Calculations on rubidium hexafluorobismuthate (space group R3̄) with r²SCAN yield a NN Bi–F separation of 2.01 Å and a NN Rb–F separation of 2.95 Å.
Calculations on Au₃Ca₄Ge (space group I4/mmm) with r²SCAN yield a NN Ca–Au separation of 3.11 Å and a NN Ca–Ge separation of 3.11 Å.
Calculations on Tl3Mn2HfTe6 (space group C2/m) with r2SCAN+rVV10 yield a NN Mn–Te separation of 2.88 Å, a NN Hf–Te separation of 2.89 Å and a NN Tl–Te separation of 3.33 Å.
Calculations on Y5Fe2Ag2 (space group Cmce) with r²SCAN yield a nearest-neighbour Fe–Fe distance of 2.22 Å, a NN Y–Fe separation of 2.98 Å and a NN Y–Ag separation of 3.02 Å.
With r2SCAN+rVV10, we obtain for K3CrNp3S8 (space group R-3m) a NN Cr–S separation of 2.53 Å, a NN Np–S separation of 2.76 Å and a NN K–S separation of 3.13 Å.
With r²SCAN, we obtain for Cu₄La₃SrO₁₀ (space group Pm) a NN Cu–O separation of 1.85 Å, a NN La–O separation of 2.46 Å and a NN Sr–O separation of 2.57 Å.
With r2SCAN+U, we obtain for K3Np(PO4)2 (space group P21/m) a NN P–O separation of 1.52 Å, a NN Np–O separation of 2.37 Å and a NN K–O separation of 2.67 Å.
With r²SCAN, we obtain for Zn₆Pt₃La₂ (space group P6̄2m) a nearest-neighbour Zn–Zn distance of 2.52 Å, a NN Pt–Zn separation of 2.56 Å and a NN La–Pt separation of 3.13 Å.
With r²SCAN, we obtain for Al₆Au₂Ca₂Si₃ (space group I4mm) a nearest-neighbour Si–Si distance of 2.41 Å, a NN Au–Si separation of 2.47 Å, a NN Au–Al separation of 2.54 Å, a NN Al–Si separation of 2.55 Å, a NN Ca–Si separation of 3.18 Å and a NN Ca–Au separation of 3.22 Å.
Calculations on C₁₂H₇Cl₂NO₆ (space group Pc) with r2SCAN+rVV10 yield a NN H–O separation of 0.99 Å, a NN H–N separation of 1.05 Å, a NN C–H separation of 1.08 Å, a NN C–O separation of 1.22 Å, a nearest-neighbour C–C distance of 1.35 Å and a NN C–Cl separation of 1.72 Å.
With r²SCAN, we obtain for AuPd₄V (space group Pmmm) a nearest-neighbour Pd–Pd distance of 2.63 Å, a NN V–Pd separation of 2.67 Å and a nearest-neighbour Au–Au distance of 2.79 Å.
With r2SCAN+rVV10, we obtain for C₁₆H₃₂In₂N₄ (space group P1̄) a NN H–C separation of 1.08 Å, a NN N–C separation of 1.36 Å and a NN H–In separation of 1.74 Å.
With r2SCAN+U, we obtain for NiTh(PO4)2 (space group P-3m1) a NN P–O separation of 1.53 Å, a NN Ni–O separation of 2.04 Å and a NN Th–O separation of 2.44 Å.
Calculations on Cu₂PtPd₉ (space group P4/mmm) with r²SCAN yield a NN Pd–Cu separation of 2.71 Å, a nearest-neighbour Pd–Pd distance of 2.71 Å and a NN Pd–Pt separation of 2.73 Å.
Calculations on CsAgBe2F6 (space group C2/c) with r²SCAN yield a NN Be–F separation of 1.51 Å, a NN Ag–F separation of 2.38 Å and a NN Cs–F separation of 2.96 Å.
With r²SCAN, we obtain for PbInOsTh₂ (space group P2₁/m) a NN Os–In separation of 2.82 Å, a NN Th–Os separation of 2.82 Å and a NN In–Pb separation of 3.17 Å.